Simulation summary

| Crystal | System | Method | Distance from the F atom to its nearest neighbour, C (charge +1) [Å] | Distance from the F atom to its nearest neighbour, C (charge 0) [Å] | Distance from the F atom to its nearest neighbour, C (charge -1) [Å] |
|---|---|---|---|---|---|
| cubic diamond (C) | fluorine in an interstitial position (F_i) | DD-RSH-CAM | 1.31 | 1.25 | 1.24 |